According to LDA, orthorhombic Sn₄Cd₄S₄TeSe₃ [Fmm2] (remark: doubtful: it includes the strain energy of another functional's geometry) has a formation energy referenced to the Pmmn phases of SnCdSSe and SnCdSTe of 10.43 meV atom⁻¹. At the r2SCAN level, Sn4Cd4S4Te3Se [Fmm2] (remark: doubtful: the cell and its end members may not have kept one structure) shows a formation energy referenced to the Pmmn phases of SnCdSSe and SnCdSTe of 0.029 meV atom⁻¹.